DFT results

YScN2(001) surface [No. 141], 13.9-Å-thick slab
functional: TASK
EA: 1.91 eV

AgAlTe2 [Pmn21], (110) surface, 7.9 Å film
functional: HSE
EA: 3.78 eV

Hf2ZrTiSe8 [No. 12], freestanding sheet, 2-layer-thick film
functional: DFT-LDA
EA: 5.58 eV

Hg2Zn3Se3Te2 [Cm], (010) surface, 4.2 Å film
functional: GGA-PBEsol
EA: 3.67 eV

Cd2ZnSSe2(11-20) surface [No. 156], 6.2-Å-thick slab
functional: GGA-PBEsol
EA: 4.04 eV

YBiO3 [R-3], (0001) surface, 4.9 Å film
functional: GGA-PBEsol
EA: 1.19 eV

CdHg4STe4(100) surface [No. 44], 4.5-Å-thick slab
functional: HSE
EA: 3.52 eV

In2TiO3(100) surface [No. 62], 17.9-Å-thick slab
functional: GGA-PBEsol
EA: 3.58 eV

Bi3SbS6, (110)-oriented film, ≈8-Å-thick layer with the outermost S substituted by Se, indices in the ordered crystal's lattice basis
functional: HSEsol
EA: 4.43 eV

PbSnTe2(11-20) surface [No. 166], 9.0-Å-thick slab
functional: r²SCAN
EA: 3.80 eV

MgCd3Se3Te(11-20) surface [No. 156], 10.9-Å-thick slab
functional: GGA-PBEsol
EA: 4.14 eV

Sr2CaO3(10-10) surface [No. 164], 6.1-Å-thick slab
functional: optB86b-vdW
EA: 2.51 eV

InAl3P3Sb(11-20) surface [No. 160], 10.1-Å-thick slab
functional: r2SCAN+D3(BJ)
EA: 4.37 eV

BiGaO3(001) surface [No. 14], 15.1-Å-thick slab
functional: r²SCAN
EA: 2.54 eV

Al2NP(110) surface [No. 26], 12.0-Å-thick slab
functional: HLE17
EA: 4.25 eV

Ga4NP3(11-20) surface [No. 156], 9.2-Å-thick slab
functional: HSE
EA: 3.85 eV